Pd3Tl2S2 (R-3m), r2SCAN structure | PBEsol + Boltzmann transport with a constant mean free path (remark: the same calculation in r2SCAN missed its lab check; a component's sign depends on the scattering that is assumed) | ordinary Hall coefficient R<sub>0</sub> at 295 K in a weak field parallel to a (negative for electron-like carriers) -5.66 ×10⁻¹⁰ m³/C | weak-field ordinary Hall constant at 295 K for a c-axis field (positive if hole-like) 0.076 ×10⁻¹⁰ m³/C | ordinary R<sub>H</sub> at 295 K (low-field limit, directional average, negative if electron-like) -3.75 ×10⁻¹⁰ m³/C
cubic AgAuCd<sub>2</sub> (#225), r2SCAN structure | LAK + Boltzmann transport with a constant mean free path (remark: the same calculation in r2SCAN missed its lab check; the lattice has imaginary phonons at 295 K in one or more functionals) | 295 K ordinary Hall coeff. (low field, − for electrons, + for holes) 0.556 ×10⁻¹⁰ m³/C
hexagonal Lu<sub>5</sub>Tl<sub>3</sub> (#193), r2SCAN structure | r2SCAN + Boltzmann transport with a constant mean free path (remark: this method missed its lab check; the mean Hall coefficient's sign depends on the scattering that is assumed; the bands' parts of the mean Hall coefficient nearly cancel, so unequal scattering could change even its sign) | ordinary Hall coefficient R<sub>0</sub> at 295 K in a weak field parallel to a (negative for electron-like carriers) 3.21 ×10⁻¹⁰ m³/C | weak-field ordinary Hall constant at 295 K for a c-axis field (positive if hole-like) -4.93 ×10⁻¹⁰ m³/C | ordinary R<sub>H</sub> at 295 K (low-field limit, directional average, negative if electron-like) 0.496 ×10⁻¹⁰ m³/C
hexagonal Al<sub>3</sub>Zr<sub>4</sub> (#191), r2SCAN structure | PBEsol + Boltzmann transport with a constant mean free path (remark: the same calculation in r2SCAN missed its lab check; may not be converged) | ordinary Hall coefficient R<sub>0</sub> at 295 K in a weak field parallel to a (negative for electron-like carriers) 1.81 ×10⁻¹⁰ m³/C | weak-field ordinary Hall constant at 295 K for a c-axis field (positive if hole-like) 7.06 ×10⁻¹⁰ m³/C | ordinary R<sub>H</sub> at 295 K (low-field limit, directional average, negative if electron-like) 3.56 ×10⁻¹⁰ m³/C
hexagonal Al<sub>3</sub>CZr<sub>5</sub> (#193), r2SCAN structure | HSE06 + Boltzmann transport with a constant mean free path (remark: the same calculation in r2SCAN missed its lab check; so anisotropic that a polycrystal's value can lie far from the mean) | ordinary Hall coefficient R<sub>0</sub> at 295 K in a weak field parallel to a (negative for electron-like carriers) -6.33 ×10⁻¹⁰ m³/C | weak-field ordinary Hall constant at 295 K for a c-axis field (positive if hole-like) 15.2 ×10⁻¹⁰ m³/C | ordinary R<sub>H</sub> at 295 K (low-field limit, directional average, negative if electron-like) 0.860 ×10⁻¹⁰ m³/C
1T-cobalt ditelluride | r2SCAN + Boltzmann transport with electron-phonon scattering (remark: this method missed its lab check on Hall coefficients for a constant mean free path; without dispersion, so weakly bound layers or chains may lie too far apart; so anisotropic that a polycrystal's value can lie far from the mean) | ordinary Hall coefficient R<sub>0</sub> at 295 K in a weak field parallel to a (negative for electron-like carriers) 1.61 ×10⁻¹⁰ m³/C | weak-field ordinary Hall constant at 295 K for a c-axis field (positive if hole-like) 0.984 ×10⁻¹⁰ m³/C | ordinary R<sub>H</sub> at 295 K (low-field limit, directional average, negative if electron-like) 1.41 ×10⁻¹⁰ m³/C | Hall mobility μ<sub>H</sub> limited by electron-phonon scattering (T = 295 K, from orientationally averaged quantities) 5.3 cm2/V·s
hexagonal IrLi (#187), r2SCAN structure | PBEsol + Boltzmann transport with a constant relaxation time (remark: the same calculation in r2SCAN missed its lab check on Hall coefficients for a constant mean free path; so anisotropic that a polycrystal's value can lie far from the mean; numerically unsure, as it hardly conducts in one direction) | ordinary Hall coefficient R<sub>0</sub> at 295 K in a weak field parallel to a (negative for electron-like carriers) 4.52 ×10⁻¹⁰ m³/C | weak-field ordinary Hall constant at 295 K for a c-axis field (positive if hole-like) 1.64 ×10⁻¹⁰ m³/C | ordinary R<sub>H</sub> at 295 K (low-field limit, directional average, negative if electron-like) 3.56 ×10⁻¹⁰ m³/C
orthorhombic LaRe<sub>2</sub>Si<sub>2</sub> (#74), r2SCAN structure, axes a < b < c | LAK + Boltzmann transport with a constant relaxation time (remark: the same calculation in r2SCAN missed its lab check on Hall coefficients for a constant mean free path; a component's sign depends on the scattering that is assumed; so anisotropic that a polycrystal's value can lie far from the mean) | ordinary Hall coefficient R<sub>0</sub> at 295 K in a weak field parallel to a (negative for electron-like carriers) -5.69 ×10⁻¹⁰ m³/C | low-field ordinary Hall constant at 295 K for a field applied along the b direction (positive if hole-like) -1.80 ×10⁻¹⁰ m³/C | weak-field ordinary Hall constant at 295 K for a c-axis field (positive if hole-like) 1.92 ×10⁻¹⁰ m³/C | ordinary R<sub>H</sub> at 295 K (low-field limit, directional average, negative if electron-like) -1.85 ×10⁻¹⁰ m³/C